## VHfSi2 (Pmmm)
DFT-PBE results
bulk modulus K: 138 GPa

## ThCr2Si2-type Fe2BaAs2, +3% biaxial strain in the (001) plane
MS2 results
density of states N(E) averaged over approximately EF ± 0.2 eV: 0.529 states/eV per atom
ΔE vs. the undeformed cell: 10.78 meV atom⁻¹
average in-plane normal stress (+ tensile, − compressive): 3.239 GPa

## ZnPbSSe (P3m1)
DFT-PBEsol results
remark: doubtful: it includes the strain energy of another functional's geometry
E_f: -0.4 eV per atom

## W3Ta2N5 (P-6m2), +1.6% biaxial strain in the (0001) plane
DFT-PBE results
theoretical band gap Eg: 0.0 eV

## NbNBr (Pmn21), +1.5% uniaxial strain along [100]
r2SCAN+D3(BJ) results
length of lattice vector a: 3.289 Å
b: 7.931 Å
c lattice constant: 4.932 Å
ρ: 4.822 g/cm³
mean nearest-neighbour distance: 2.131 Å
d_min(N–first shell): 1.864 Å

## Hf2GeSiTe2 (P-4m2)
PET-MAD-S 1.6 (machine-learned potential) results
remark: doubtful: it relaxed to a cell whose proportions differ from the given one's by over 8%
average volume per atom: 23 Å3/atom

## Al2Ga (P-3m1), +3% shear strain between [1-100] and [0001]
DFT (LDA) results
density of states N(E) averaged over approximately EF ± 0.2 eV: 0.381 states/eV per atom

## GeSi7 (C2/m), +1.5% biaxial strain in the (010) plane, other dimensions held
DFT-r2SCAN results
average in-plane normal stress (+ tensile, − compressive): 3.350 GPa

## AlLiPCl (P63mc)
DFT-r2SCAN results
density of states N(E) averaged over approximately EF ± 0.2 eV: 0.350 states/eV per atom

## AlRu2Eu2 (Cmce)
PBE+U results
total magnetic moment per atom: 2.8 μ_B/atom

## Nb2TiVS8 (Cm), +2% biaxial strain in the (001) plane
PET-OMat-S (machine-learned potential) results
average volume per atom: 22 Å3/atom

## L12 LuAl3 (Pm-3m), +2% biaxial strain in the (001) plane
PET-OMAD-S (machine-learned potential) results
remark: without LO-TO splitting
maximum zone-center phonon frequency (no LO-TO splitting): 249 cm⁻¹